formula & theory & remark & result \\
\hline
In dissolved in Co (hcp) at 600 K & r²SCAN & - & free energy of solute segregation to grain boundaries -0.506 eV; minimum segregation energy -0.638 eV; solute relaxation volume 9.408 Å³ \\
Si$_2$CN$_4$(100) on top of Cu(110) & r²SCAN+rVV10 & this method missed its lab check & film's static dielectric constant along the surface normal 5.12 \\